hydroxylated α-cristobalite SiO2(101) (single silanols, 4.9 OH/nm²), band of the torsion of OH bonded to Hf (one mode per cell) at the reacting site after the step Hf-O-H* + Ti(OMe)4 → Hf-O-Ti(OMe)3* + MeOH (earlier: HfCl4 binds at O-H and loses Cl as HCl, then H2O replaces the grafted group's Cl with OH, releasing HCl (three times)), in-plane cell area of 1.6 nm²
functional: rev-vdW-DF2
remark: such values missed their lab check in r2SCAN+rVV10; the product may have lower forms; less sure, as it couples to atoms that were held
harm. freq.: 352 cm⁻¹